Simulation summary

- PbCeCuS4 [P21/m]: HSE calculated bandgap 0.00 eV